* orthorhombic NdNiO3: r²SCAN+U Nd 5d PDOS per atom integrated over occupied states 1.2, centre of gravity of the occupied Nd 5d states with respect to the Fermi energy -3.37 eV, Ni 3d PDOS per atom integrated over occupied states 8.0, centre of gravity of the occupied Ni 3d states with respect to the Fermi energy -3.81 eV, O 2p PDOS per atom integrated over occupied states 4.9, centre of gravity of the occupied O 2p states with respect to the Fermi energy -2.99 eV
* In2Si2O7 (C2/m): r2SCAN meta-GGA In 5s PDOS per atom integrated over occupied states 0.5, In 5s-band center vs. VBM (occupied states) -5.07 eV, In 5p PDOS per atom integrated over occupied states 0.7, In 5p-band center vs. VBM (occupied states) -3.33 eV, Si 3p PDOS per atom integrated over occupied states 0.9, Si 3p-band center vs. VBM (occupied states) -4.01 eV
* ZnAu2F8 (P21/c): r2SCAN meta-GGA Zn 3d PDOS per atom integrated over occupied states 9.9, Zn 3d-band center vs. VBM (occupied states) -3.55 eV, Au 5d PDOS per atom integrated over occupied states 8.6, Au 5d-band center vs. VBM (occupied states) -2.67 eV, F 2p PDOS per atom integrated over occupied states 5.6, F 2p-band center vs. VBM (occupied states) -3.06 eV
* Mg5ZnIn8 (I-4): r2SCAN meta-GGA Zn 3d PDOS per atom integrated over occupied states 10, centre of gravity of the occupied Zn 3d states with respect to the Fermi energy -7.68 eV, In 5s PDOS per atom integrated over occupied states 1.4, centre of gravity of the occupied In 5s states with respect to the Fermi energy -5.24 eV, In 5p PDOS per atom integrated over occupied states 2.5, centre of gravity of the occupied In 5p states with respect to the Fermi energy -2.93 eV
* Sc5Fe2Te2 (Cmcm): r2SCAN meta-GGA Sc 3d PDOS per atom integrated over occupied states 1.9, centre of gravity of the occupied Sc 3d states with respect to the Fermi energy -1.69 eV, Fe 3d PDOS per atom integrated over occupied states 6.9, centre of gravity of the occupied Fe 3d states with respect to the Fermi energy -2.15 eV, Te 5s PDOS per atom integrated over occupied states 1.7, centre of gravity of the occupied Te 5s states with respect to the Fermi energy -12.38 eV
* Mg2IrAu (P4/mmm): r2SCAN meta-GGA Ir 5d PDOS per atom integrated over occupied states 8.6, centre of gravity of the occupied Ir 5d states with respect to the Fermi energy -2.30 eV, Au 5d PDOS per atom integrated over occupied states 9.8, centre of gravity of the occupied Au 5d states with respect to the Fermi energy -5.48 eV
* Ce2N2S (P-3m1): r2SCAN meta-GGA S 3p PDOS per atom integrated over occupied states 4.6, S 3p-band center vs. VBM (occupied states) -2.13 eV
* Mg2CrRh5B2 (P4/mbm): r2SCAN meta-GGA Cr 3d PDOS per atom integrated over occupied states 4.8, centre of gravity of the occupied Cr 3d states with respect to the Fermi energy -2.01 eV, Rh 4d PDOS per atom integrated over occupied states 8.4, centre of gravity of the occupied Rh 4d states with respect to the Fermi energy -2.92 eV, B 2p PDOS per atom integrated over occupied states 2.5, centre of gravity of the occupied B 2p states with respect to the Fermi energy -4.67 eV